r2SCAN predicts that tetragonal W2CoIr9 (P4/mmm) has a mean Bader basin volume V_Bader of W of 11.7 Å^3, a mean Bader basin volume V_Bader of Co of 9.7 Å^3 and a mean Bader basin volume V_Bader of Ir of 15.3 Å^3. r2SCAN predicts that Li2B2Se5 (C2/c) has a second-order elastic constant C11 of 86.0 GPa, a second-order elastic constant C12 of 29.8 GPa, a second-order elastic constant C13 of 22.6 GPa, a second-order elastic constant C22 of 74.1 GPa, a second-order elastic constant C23 of 27.5 GPa and a second-order elastic constant C33 of 98.8 GPa. r2SCAN predicts that SrSc2O4 (Pnma) has a band gap E_g neglecting spin-orbit coupling (r2SCAN) of 4.01 eV. r2SCAN+rVV10 gives Tl2TmYS4 (P2/m) a mean Bader basin volume V_Bader of Tl of 29.1 Å^3, a mean Bader basin volume V_Bader of Tm of 14.4 Å^3, a mean Bader basin volume V_Bader of Y of 14.4 Å^3 and a mean Bader basin volume V_Bader of S of 28.9 Å^3. r2SCAN gives orthorhombic CsTeF5 (Pnma) a ΔE_hull of 0.0 meV atom⁻¹, a cohesion energy of 3.64 eV/atom, a density of 4.21 g/cm^3 and a ΔE_f with SOC of -2.577 eV/atom. In experiments on CsTeF5 (Pnma), the density is 4.12 g/cm³ (orthorhombic, single crystal, measured density). r2SCAN+rVV10 predicts that K3VS4 (Pnma) has a calculated minimum direct band gap of 1.84 eV. r2SCAN+rVV10 shifted to the HSE06 gap predicts that InGeBr3 (Cmcm) has a n_∞ of 2.57, a high-frequency dielectric constant of 6.62, a n at 589 nm of 2.86, a zero-frequency electronic birefringence Δn(0) of 0.134, a birefringence at 589 nm of 0.262 and a photon energy at which the direct absorption coefficient reaches 1 μm⁻¹ of 2.62 eV. r2SCAN predicts that tetragonal ScTaNbO6 (P4_2nm) has a Pugh ratio (K/G) of 2.35, a P-wave velocity V_P of 7.36 km/s, a transverse speed of sound of 3.84 km/s, an average sound speed v_avg of 4.29 km/s, a Θ_D of 560 K and a glass limit of κ_lat of 1.6 W/m-K.